Calculated properties

Compound; Case; Theory; Remark; Impurity segregation energy measured from its most stable position in bulk RuAl (negative if trapped) [eV]
interstitial oxygen impurity at the asymmetric Σ75 (3 4̄ 0)/(2 1̄1 10) grain boundary with 52.2° misorientation in RuAl (CsCl structure); site ranked 3 of 127 from the most stable by a learned potential, 0.75 solute atoms per nm²; RPBE; not checked against measurements; -1.75